Calculated properties

compound, symmetry, method, result
Rb2InTiBr6, P2_1/c, r²SCAN+U+rVV10, abs(CQ) for In 16.1 MHz; position of the highest-frequency peak in the indium NQR spectrum 2.68 MHz; EFG tensor eigenvalue Vzz for Ti 8.36 ×10²¹ V/m²; EFG asymmetry parameter η at the Ti site 0.22; abs(CQ) for Ti 50.0 MHz; position of the highest-frequency peak in the titanium NQR spectrum 10.7 MHz
Gd3PdAl3Ge2, P-62m, DFT (r2SCAN), abs(CQ) for Pd 2.57 MHz; position of the highest-frequency peak in the palladium NQR spectrum 0.718 MHz; EFG tensor eigenvalue Vzz for Al -1.92 ×10²¹ V/m²; EFG asymmetry parameter η at the Al site 0.04; abs(CQ) for Al 6.82 MHz; position of the highest-frequency peak in the aluminum NQR spectrum 2.05 MHz
defect chalcopyrite cobalt thiogallate, -, DFT (r2SCAN), abs(CQ) for S 16.4 MHz; position of the highest-frequency peak in the sulfur NQR spectrum 8.66 MHz
TaNb2Ir, P4_2/mmc, DFT (r2SCAN), abs(CQ) for Nb 71.6 MHz; position of the highest-frequency peak in the niobium NQR spectrum 11.9 MHz
CoCrO3, R-3, r²SCAN+U, abs(CQ) for Cr 1.84 MHz; position of the highest-frequency peak in the chromium NQR spectrum 0.921 MHz; EFG tensor eigenvalue Vzz for O -5.91 ×10²¹ V/m²; EFG asymmetry parameter η at the O site 0.14; abs(CQ) for O 3.66 MHz; position of the highest-frequency peak in the oxygen NQR spectrum 1.09 MHz
TiIr2Pd, P4/mmm, DFT (r2SCAN), abs(CQ) for Pd 23.3 MHz; position of the highest-frequency peak in the palladium NQR spectrum 6.99 MHz
NiPu2ZrS5, Cmc2_1, DFT (r2SCAN), abs(CQ) for Zr 17.1 MHz; position of the highest-frequency peak in the zirconium NQR spectrum 4.69 MHz
Ca2(BO3)Cl, P2_1/c, DFT (r2SCAN), abs(CQ) for Cl 5.98 MHz; position of the highest-frequency peak in the chlorine NQR spectrum 3.45 MHz
RbMnZrF7, Cmcm, r²SCAN+U, abs(CQ) for Mn 13.4 MHz; position of the highest-frequency peak in the manganese NQR spectrum 3.98 MHz; EFG tensor eigenvalue Vzz for Zr 3.34 ×10²¹ V/m²; EFG asymmetry parameter η at the Zr site 0.05; abs(CQ) for Zr 14.2 MHz; position of the highest-frequency peak in the zirconium NQR spectrum 4.26 MHz
TiNi5Al2, I4/mmm, DFT (r2SCAN), abs(CQ) for Al 2.26 MHz; position of the highest-frequency peak in the aluminum NQR spectrum 0.677 MHz
Co2Ni3Cu, P-3m1, DFT (r2SCAN), abs(CQ) for Cu 8.40 MHz; position of the highest-frequency peak in the copper NQR spectrum 4.20 MHz
Nb2V3Mn, P63/mmc, DFT (r2SCAN), abs(CQ) for V 0.637 MHz; position of the highest-frequency peak in the vanadium NQR spectrum 0.128 MHz; EFG tensor eigenvalue Vzz for Mn -0.89 ×10²¹ V/m²; EFG asymmetry parameter η at the Mn site 0.09; abs(CQ) for Mn 7.11 MHz; position of the highest-frequency peak in the manganese NQR spectrum 2.13 MHz
NaBa2Fe2N3, C2/c, DFT (r2SCAN), abs(CQ) for Ba 75.2 MHz; position of the highest-frequency peak in the barium NQR spectrum 38.5 MHz; EFG tensor eigenvalue Vzz for Fe 9.87 ×10²¹ V/m²; EFG asymmetry parameter η at the Fe site 0.79
BaTiIr, P4/nmm, DFT (r2SCAN), abs(CQ) for Ti 14.8 MHz; position of the highest-frequency peak in the titanium NQR spectrum 3.17 MHz
SrPuBr6, R-3, r²SCAN+U, abs(CQ) for Br 106 MHz; position of the highest-frequency peak in the bromine NQR spectrum 53.6 MHz
ScMg2Co, P4mm, DFT (r2SCAN), abs(CQ) for Co 27.8 MHz; position of the highest-frequency peak in the cobalt NQR spectrum 5.95 MHz
La3NiWO6S3, P63/m, DFT (r2SCAN), abs(CQ) for O 2.29 MHz; position of the highest-frequency peak in the oxygen NQR spectrum 0.611 MHz; EFG tensor eigenvalue Vzz for S 10.5 ×10²¹ V/m²; EFG asymmetry parameter η at the S site 0.96; abs(CQ) for S 17.7 MHz; position of the highest-frequency peak in the sulfur NQR spectrum 10.1 MHz
Ta2NiTe6, C2/m, r²SCAN+rVV10, abs(CQ) for Ta 569 MHz; position of the highest-frequency peak in the tantalum NQR spectrum 121 MHz
BaCoP2O7, P-1, r²SCAN+U, abs(CQ) for Co 89.8 MHz; position of the highest-frequency peak in the cobalt NQR spectrum 18.2 MHz
Sr2Zn3AlGe4, P-4m2, DFT (r2SCAN), abs(CQ) for Al 4.39 MHz; position of the highest-frequency peak in the aluminum NQR spectrum 1.32 MHz
LaCu6Ge2, P4/mmm, DFT (r2SCAN), abs(CQ) for Ge 45.4 MHz; position of the highest-frequency peak in the germanium NQR spectrum 7.57 MHz
Nb6CrRu, I4/mmm, DFT (r2SCAN), abs(CQ) for Ru 25.7 MHz; position of the highest-frequency peak in the ruthenium NQR spectrum 7.72 MHz
K2NaInAs2, Ibam, r²SCAN+rVV10, abs(CQ) for Na 1.78 MHz; position of the highest-frequency peak in the sodium NQR spectrum 0.892 MHz; EFG tensor eigenvalue Vzz for In 1.53 ×10²¹ V/m²; EFG asymmetry parameter η at the In site 0.05; abs(CQ) for In 28.6 MHz; position of the highest-frequency peak in the indium NQR spectrum 4.76 MHz
C12H30Cl2N2NiO6, P-1, r²SCAN+rVV10, abs(CQ) for Ni 21.5 MHz; position of the highest-frequency peak in the nickel NQR spectrum 11.1 MHz; EFG tensor eigenvalue Vzz for Cl 2.40 ×10²¹ V/m²; EFG asymmetry parameter η at the Cl site 0.98; abs(CQ) for Cl 4.74 MHz; position of the highest-frequency peak in the chlorine NQR spectrum 2.72 MHz